| Compound | System | Functional | Remark | Result |
|---|---|---|---|---|
| bulk Si (Fd-3m) containing Te_Si defects at a site fraction of 1.85% (9.2×10²⁰ cm⁻³) | without spin-orbit coupling, periodic arrangement of neutral dopant atoms, undoped bulk r2SCAN cell dimensions | r²SCAN | not checked against measurements | carrier group velocity at the Fermi surface divided by that of the pristine host band, corrected for the array's zone folding 0.91; fraction of spectral weight remaining in the unfolded band at the Fermi surface (FS) 76 %; tellurium admixture in the band at the Fermi energy 13 %; site-projected band weight at the Fermi surface (replaced atom, before doping) 1.9 % |
| cubic SiC (3C, F-43m) doped with 7.6×10²⁰ cm⁻³ Sb (1.56% of the C sites) | without spin-orbit coupling, periodic arrangement of neutral dopant atoms, undoped bulk r2SCAN cell dimensions | r²SCAN | not checked against measurements | carrier group velocity at the Fermi surface divided by that of the pristine host band, corrected for the array's zone folding 1.01; fraction of spectral weight remaining in the unfolded band at the Fermi surface (FS) 85 %; antimony admixture in the band at the Fermi energy 3.4 %; site-projected band weight at the Fermi surface (replaced atom, before doping) 0.4 % |
| Tl-doped SiGe (F-43m, 7.3×10²⁰ cm⁻³, 3.12% of Ge sites substituted) | ordered alloy, neutral dopants in a periodic supercell, undoped r2SCAN lattice parameters, without SOC | r²SCAN | not checked against measurements | carrier group velocity at the Fermi surface divided by that of the pristine host band, corrected for the array's zone folding 0.98; fraction of spectral weight remaining in the unfolded band at the Fermi surface (FS) 76 %; thallium admixture in the band at the Fermi energy 8.3 %; site-projected band weight at the Fermi surface (replaced atom, before doping) 1.9 % |
| Nb-doped β-Ga2O3 (C2/m, 4.17% of Ga sites substituted, 1.6×10²¹ cm⁻³) | ordered array of neutral impurities, 6 nearest-neighbor O, pure host's r2SCAN lattice, local symmetry C_s, spin-orbit coupling neglected | TASK on r2SCAN geometries | not checked against measurements; dopant states pin the Fermi level, so the carrier count is an estimate | band velocity relative to the undoped band's (corrected for the array's band folding, conduction band, at the level that 0.5 electrons per dopant would reach) 0.96; spectral weight kept by the unfolded band (conduction band, at the level that 0.5 electrons per dopant would reach) 89 %; share of the band on Nb (conduction band, at the level that 0.5 electrons per dopant would reach) 4.5 %; share of the band on the replaced atom before doping (conduction band, at the level that 0.5 electrons per dopant would reach) 2.2 % |
| P63mc ZnO containing 2.6×10²¹ cm⁻³ of Mg_Zn substitutional defects (6.25% of Zn sites) | without spin-orbit coupling, periodic arrangement of neutral dopant atoms, undoped bulk r2SCAN cell dimensions | TASK on r2SCAN geometries | not checked against measurements | doped-to-undoped conduction band velocity ratio at the filling level for one electron per dopant, corrected for supercell band folding 1; conduction-band spectral weight after unfolding, at the energy one electron per impurity atom would reach 99 %; relative Mg weight in conduction-band states at the one-electron-per-dopant filling level 0.5 %; projected weight of the undoped conduction band on the atom to be replaced, at the level one electron per dopant would reach 2.7 % |
| 2H-WS2 (P63/mmc) with P on 1% of the S sites (3.7×10²⁰ cm⁻³) | bulk layered crystal, periodic array of neutral dopants, at the undoped r2SCAN+rVV10 lattice, no spin-orbit coupling | TASK on r2SCAN+rVV10 geometries | not checked against measurements | carrier group velocity at the Fermi surface divided by that of the pristine host band, corrected for the array's zone folding 0.97; fraction of spectral weight remaining in the unfolded band at the Fermi surface (FS) 83 %; phosphorus admixture in the band at the Fermi energy 4.0 %; site-projected band weight at the Fermi surface (replaced atom, before doping) 0.3 % |
| Ge (Fd-3m) with Bi on 0.463% of the Ge sites (2.0×10²⁰ cm⁻³) | periodic array of neutral dopants, at the undoped r2SCAN lattice, no spin-orbit coupling, conduction band edge taken at L | r²SCAN | not checked against measurements | carrier group velocity at the Fermi surface divided by that of the pristine host band, corrected for the array's zone folding 0.98; fraction of spectral weight remaining in the unfolded band at the Fermi surface (FS) 94 %; bismuth admixture in the band at the Fermi energy 2.0 %; site-projected band weight at the Fermi surface (replaced atom, before doping) 0.5 % |
| F-doped β-Ga2O3 (C2/m, 2.78% of O sites substituted, 1.6×10²¹ cm⁻³) | neutral impurity under periodic boundary conditions, site surrounded by 3 Ga (1 being tetrahedral), site-symmetry group m (C_s), cell held at the undoped r2SCAN lattice, without spin-orbit coupling | TASK on r2SCAN geometries | not checked against measurements; another form is close in energy, and other methods may prefer it | carrier group velocity at the Fermi surface divided by that of the pristine host band, corrected for the array's zone folding 1; fraction of spectral weight remaining in the unfolded band at the Fermi surface (FS) 98 %; fluorine admixture in the band at the Fermi energy 1.1 %; site-projected band weight at the Fermi surface (replaced atom, before doping) 1.4 % |
| Si-doped GaAs (F-43m, 3.4×10²⁰ cm⁻³, 1.56% of As sites substituted) | without spin-orbit coupling, periodic arrangement of neutral dopant atoms, undoped bulk r2SCAN cell dimensions | r²SCAN | not checked against measurements | carrier group velocity at the Fermi surface divided by that of the pristine host band, corrected for the array's zone folding 0.98; fraction of spectral weight remaining in the unfolded band at the Fermi surface (FS) 93 %; silicon admixture in the band at the Fermi energy 2.9 %; site-projected band weight at the Fermi surface (replaced atom, before doping) 1.1 % |
| cubic SiC (3C, F-43m) doped with 4.5×10²⁰ cm⁻³ As (0.926% of the Si sites) | without spin-orbit coupling, periodic arrangement of neutral dopant atoms, undoped bulk r2SCAN cell dimensions | r²SCAN | not checked against measurements | carrier group velocity at the Fermi surface divided by that of the pristine host band, corrected for the array's zone folding 1; fraction of spectral weight remaining in the unfolded band at the Fermi surface (FS) 99 %; arsenic admixture in the band at the Fermi energy 1.5 %; site-projected band weight at the Fermi surface (replaced atom, before doping) 0.6 % |
| F-43m GaAs with [S_As] = 1.4×10²¹ cm⁻³ (6.25% of As sites) | without spin-orbit coupling, periodic arrangement of neutral dopant atoms, undoped bulk r2SCAN cell dimensions | TASK on r2SCAN geometries | not checked against measurements | carrier group velocity at the Fermi surface divided by that of the pristine host band, corrected for the array's zone folding 0.94; fraction of spectral weight remaining in the unfolded band at the Fermi surface (FS) 80 %; sulfur admixture in the band at the Fermi energy 6.9 %; site-projected band weight at the Fermi surface (replaced atom, before doping) 2.4 % |
| P63mc ZnO containing 2.6×10²¹ cm⁻³ of Se_O substitutional defects (6.25% of O sites) | without spin-orbit coupling, periodic arrangement of neutral dopant atoms, undoped bulk r2SCAN cell dimensions | LAK on r2SCAN geometries | not checked against measurements | doped-to-undoped conduction band velocity ratio at the filling level for one electron per dopant, corrected for supercell band folding 1.02; conduction-band spectral weight after unfolding, at the energy one electron per impurity atom would reach 89 %; relative Se weight in conduction-band states at the one-electron-per-dopant filling level 2.9 %; projected weight of the undoped conduction band on the atom to be replaced, at the level one electron per dopant would reach 3.5 % |
| SnO2 (P42/mnm) with Si on 2.08% of the Sn sites (5.7×10²⁰ cm⁻³) | periodic array of neutral dopants, at the undoped r2SCAN lattice, no spin-orbit coupling | TASK on r2SCAN geometries | not checked against measurements | doped-to-undoped conduction band velocity ratio at the filling level for one electron per dopant, corrected for supercell band folding 1; conduction-band spectral weight after unfolding, at the energy one electron per impurity atom would reach 99 %; relative Si weight in conduction-band states at the one-electron-per-dopant filling level 0.4 %; projected weight of the undoped conduction band on the atom to be replaced, at the level one electron per dopant would reach 1.2 % |
| 4H-SiC (P63mc) with P on 0.781% of the Si sites (3.8×10²⁰ cm⁻³) | periodic array of neutral dopants, site beside 4 C (quasi-cubic), at the undoped r2SCAN lattice, site symmetry 3m, no spin-orbit coupling | LAK on r2SCAN geometries | not checked against measurements; another form is close in energy, and other methods may prefer it | carrier group velocity at the Fermi surface divided by that of the pristine host band, corrected for the array's zone folding 0.99; fraction of spectral weight remaining in the unfolded band at the Fermi surface (FS) 82 %; phosphorus admixture in the band at the Fermi energy 2.7 %; site-projected band weight at the Fermi surface (replaced atom, before doping) 0.5 % |
| Nb-doped β-Ga2O3 (C2/m, 8.33% of Ga sites substituted, 3.2×10²¹ cm⁻³) | ordered array of neutral impurities, 6 nearest-neighbor O, pure host's r2SCAN lattice, local symmetry C_s, spin-orbit coupling neglected | r²SCAN | not checked against measurements; dopant states pin the Fermi level, so the carrier count is an estimate | band velocity relative to the undoped band's (corrected for the array's band folding, conduction band, at the level that 0.5 electrons per dopant would reach) 0.88; spectral weight kept by the unfolded band (conduction band, at the level that 0.5 electrons per dopant would reach) 78 %; share of the band on Nb (conduction band, at the level that 0.5 electrons per dopant would reach) 11 %; share of the band on the replaced atom before doping (conduction band, at the level that 0.5 electrons per dopant would reach) 4.1 % |
| 4H-SiC (P63mc) with Ge on 2.78% of the Si sites (1.3×10²¹ cm⁻³) | periodic array of neutral dopants, site beside 4 C (hexagonal), at the undoped r2SCAN lattice, site symmetry 3m, no spin-orbit coupling | r²SCAN | not checked against measurements; another form is close in energy, and other methods may prefer it | doped-to-undoped conduction band velocity ratio at the filling level for one electron per dopant, corrected for supercell band folding 1; conduction-band spectral weight after unfolding, at the energy one electron per impurity atom would reach 98 %; relative Ge weight in conduction-band states at the one-electron-per-dopant filling level 1.5 %; projected weight of the undoped conduction band on the atom to be replaced, at the level one electron per dopant would reach 1.9 % |
| 4H-SiC (P63mc) doped with aluminum to 1.3×10²¹ cm⁻³ (2.78% of the carbon sites) | neutral dopant in a periodic supercell, quasi-cubic site with 4 Si neighbors, undoped r2SCAN lattice parameters, 3m site symmetry, without SOC | TASK on r2SCAN geometries | not checked against measurements; another form is close in energy, and other methods may prefer it | band velocity relative to the undoped band's (corrected for the array's band folding, valence band, at the level that one hole per dopant would reach) 0.95; spectral weight kept by the valence band after unfolding, at the nominal E_F for one hole per dopant 76 %; share of the band on Al (valence band, at the level that one hole per dopant would reach) 0.3 %; share of the band on the replaced atom before doping (valence band, at the level that one hole per dopant would reach) 2.0 % |
| heavily germanium-doped 3C-SiC (F-43m, doping concentration 3.0×10²¹ cm⁻³, 6.25% Si-site substitution) | without spin-orbit coupling, periodic arrangement of neutral dopant atoms, undoped bulk r2SCAN cell dimensions | HSE06 on r2SCAN geometries | not checked against measurements | doped-to-undoped conduction band velocity ratio at the filling level for one electron per dopant, corrected for supercell band folding 0.99; conduction-band spectral weight after unfolding, at the energy one electron per impurity atom would reach 99 %; relative Ge weight in conduction-band states at the one-electron-per-dopant filling level 5.4 %; projected weight of the undoped conduction band on the atom to be replaced, at the level one electron per dopant would reach 4.7 % |
| heavily antimony-doped 3C-SiC (F-43m, doping concentration 1.5×10²¹ cm⁻³, 3.12% Si-site substitution) | without spin-orbit coupling, periodic arrangement of neutral dopant atoms, undoped bulk r2SCAN cell dimensions | TASK on r2SCAN geometries | not checked against measurements | carrier group velocity at the Fermi surface divided by that of the pristine host band, corrected for the array's zone folding 1; fraction of spectral weight remaining in the unfolded band at the Fermi surface (FS) 99 %; antimony admixture in the band at the Fermi energy 8.2 %; site-projected band weight at the Fermi surface (replaced atom, before doping) 2.3 % |
| SnO2 (P42/mnm) with Nb on 6.25% of the Sn sites (1.7×10²¹ cm⁻³) | periodic array of neutral dopants, at the undoped r2SCAN lattice, no spin-orbit coupling | LAK on r2SCAN geometries | not checked against measurements; dopant states pin the Fermi level, so the carrier count is an estimate | doped-to-undoped conduction band velocity ratio at the filling level for one electron per dopant, corrected for supercell band folding 0.97; conduction-band spectral weight after unfolding, at the energy one electron per impurity atom would reach 92 %; relative Nb weight in conduction-band states at the one-electron-per-dopant filling level 1.2 %; projected weight of the undoped conduction band on the atom to be replaced, at the level one electron per dopant would reach 3.4 % |
| Br-doped 2H-MoSe2 (P63/mmc) with 1.56% of Se sites substituted (5.0×10²⁰ cm⁻³) | bulk layered structure, periodically repeated neutral impurities, r2SCAN+rVV10 lattice of the pure host, spin-orbit coupling not included | TASK on r2SCAN+rVV10 geometries | not checked against measurements; its carriers are neither clearly free nor bound | doped-to-undoped conduction band velocity ratio at the filling level for one electron per dopant, corrected for supercell band folding 0.95; conduction-band spectral weight after unfolding, at the energy one electron per impurity atom would reach 77 %; relative Br weight in conduction-band states at the one-electron-per-dopant filling level 1.3 %; projected weight of the undoped conduction band on the atom to be replaced, at the level one electron per dopant would reach 0.4 % |
| diamond-cubic Ge (Fd-3m) with 3.12% of its atoms replaced by Sb (1.4×10²¹ cm⁻³) | neutral dopants arranged periodically, fixed undoped r2SCAN cell, without spin-orbit interaction, E_c evaluated at L | LAK on r2SCAN geometries | not checked against measurements | carrier group velocity at the Fermi surface divided by that of the pristine host band, corrected for the array's zone folding 1; fraction of spectral weight remaining in the unfolded band at the Fermi surface (FS) 97 %; antimony admixture in the band at the Fermi energy 7.4 %; site-projected band weight at the Fermi surface (replaced atom, before doping) 3.1 % |
| 2H-MoS2 (P63/mmc) containing 2.3×10²¹ cm⁻³ substitutional Ta_Mo defects (12.5% of Mo sites) | bulk layered structure, periodically repeated neutral impurities, r2SCAN+rVV10 lattice of the pure host, spin-orbit coupling not included | HSE06 on r2SCAN+rVV10 geometries | not checked against measurements; the band is ill-defined at some k-points | carrier group velocity at the Fermi surface divided by that of the pristine host band, corrected for the array's zone folding 1.07; fraction of spectral weight remaining in the unfolded band at the Fermi surface (FS) 80 %; tantalum admixture in the band at the Fermi energy 3.4 %; site-projected band weight at the Fermi surface (replaced atom, before doping) 7.7 % |
| In2O3 in the Ia-3 structure with 3.12% substitution of In by Y (9.5×10²⁰ cm⁻³) | dopants: neutral and periodic, site neighbors: 6 O, lattice: undoped r2SCAN, site symmetry: 2, SOC: off | r²SCAN | not checked against measurements; another form is close in energy, and other methods may prefer it | doped-to-undoped conduction band velocity ratio at the filling level for one electron per dopant, corrected for supercell band folding 0.98; conduction-band spectral weight after unfolding, at the energy one electron per impurity atom would reach 97 %; relative Y weight in conduction-band states at the one-electron-per-dopant filling level 0.5 %; projected weight of the undoped conduction band on the atom to be replaced, at the level one electron per dopant would reach 1.7 % |
| Si3Ge (space group P-4m2) with substitutional P occupying 0.694% of the Si sublattice (2.5×10²⁰ atoms/cm³) | ordered alloy, periodic array of neutral dopants, site beside 4 Si, at the undoped r2SCAN lattice, site symmetry -42m, no spin-orbit coupling | LAK on r2SCAN geometries | not checked against measurements; another form is close in energy, and other methods may prefer it | carrier group velocity at the Fermi surface divided by that of the pristine host band, corrected for the array's zone folding 1; fraction of spectral weight remaining in the unfolded band at the Fermi surface (FS) 99 %; phosphorus admixture in the band at the Fermi energy 0.7 %; site-projected band weight at the Fermi surface (replaced atom, before doping) 0.3 % |
| Ta-doped 2H-MoSe2 (P63/mmc) with 3.12% of Mo sites substituted (5.0×10²⁰ cm⁻³) | bulk layered structure, periodically repeated neutral impurities, r2SCAN+rVV10 lattice of the pure host, spin-orbit coupling not included | LAK on r2SCAN+rVV10 geometries | not checked against measurements | carrier group velocity at the Fermi surface divided by that of the pristine host band, corrected for the array's zone folding 0.96; fraction of spectral weight remaining in the unfolded band at the Fermi surface (FS) 76 %; tantalum admixture in the band at the Fermi energy 5.1 %; site-projected band weight at the Fermi surface (replaced atom, before doping) 2.2 % |
| C-doped SiGe (F-43m, 2.2×10²⁰ cm⁻³, 0.926% of Si sites substituted) | ordered alloy, neutral dopants in a periodic supercell, undoped r2SCAN lattice parameters, without SOC | r²SCAN | not checked against measurements | doped-to-undoped conduction band velocity ratio at the filling level for one electron per dopant, corrected for supercell band folding 0.98; conduction-band spectral weight after unfolding, at the energy one electron per impurity atom would reach 95 %; relative C weight in conduction-band states at the one-electron-per-dopant filling level 1.5 %; projected weight of the undoped conduction band on the atom to be replaced, at the level one electron per dopant would reach 0.4 % |
| InGaZnO4 (space group R3m) doped with 3.1×10²¹ cm⁻³ Sc on 25% of the Zn sites | crystalline, Ga and Zn in distinct layers, ordered neutral dopants, lattice constants fixed at pristine r2SCAN values, SOC neglected | r²SCAN | not checked against measurements | carrier group velocity at the Fermi surface divided by that of the pristine host band, corrected for the array's zone folding 1; fraction of spectral weight remaining in the unfolded band at the Fermi surface (FS) 97 %; scandium admixture in the band at the Fermi energy 1.3 %; site-projected band weight at the Fermi surface (replaced atom, before doping) 1.9 % |
| 4H-SiC (P63mc) doped with germanium to 1.3×10²¹ cm⁻³ (2.78% of the carbon sites) | neutral dopant in a periodic supercell, quasi-cubic site with 4 Si neighbors, undoped r2SCAN lattice parameters, 3m site symmetry, without SOC | TASK on r2SCAN geometries | not checked against measurements; another form is close in energy, and other methods may prefer it | doped-to-undoped conduction band velocity ratio at the filling level for one electron per dopant, corrected for supercell band folding 0.99; conduction-band spectral weight after unfolding, at the energy one electron per impurity atom would reach 95 %; relative Ge weight in conduction-band states at the one-electron-per-dopant filling level 1.8 %; projected weight of the undoped conduction band on the atom to be replaced, at the level one electron per dopant would reach 1.1 % |
| Hf-doped β-Ga2O3 (C2/m, 4.17% of Ga sites substituted, 1.6×10²¹ cm⁻³) | ordered array of neutral impurities, 6 nearest-neighbor O, pure host's r2SCAN lattice, local symmetry C_s, spin-orbit coupling neglected | TASK on r2SCAN geometries | not checked against measurements | carrier group velocity at the Fermi surface divided by that of the pristine host band, corrected for the array's zone folding 0.99; fraction of spectral weight remaining in the unfolded band at the Fermi surface (FS) 97 %; hafnium admixture in the band at the Fermi energy 0.8 %; site-projected band weight at the Fermi surface (replaced atom, before doping) 2.1 % |
| bulk Ge (Fd-3m) containing In_Ge defects at a site fraction of 0.463% (2.0×10²⁰ cm⁻³) | neutral dopants arranged periodically, fixed undoped r2SCAN cell, without spin-orbit interaction, E_c evaluated at L | TASK on r2SCAN geometries | not checked against measurements | carrier group velocity at the Fermi surface divided by that of the pristine host band, corrected for the array's zone folding 0.98; fraction of spectral weight remaining in the unfolded band at the Fermi surface (FS) 92 %; indium admixture in the band at the Fermi energy 1.8 %; site-projected band weight at the Fermi surface (replaced atom, before doping) 0.5 % |
| SnO2 (P42/mnm) heavily doped with S to 1.1×10²¹ cm⁻³ (2.08% substitution of O) | periodic array of neutral dopants, at the undoped r2SCAN lattice, site symmetry m, no spin-orbit coupling | HSE06 on r2SCAN geometries | not checked against measurements; another form is close in energy, and other methods may prefer it | doped-to-undoped conduction band velocity ratio at the filling level for one electron per dopant, corrected for supercell band folding 1; conduction-band spectral weight after unfolding, at the energy one electron per impurity atom would reach 96 %; relative S weight in conduction-band states at the one-electron-per-dopant filling level 1.6 %; projected weight of the undoped conduction band on the atom to be replaced, at the level one electron per dopant would reach 0.9 % |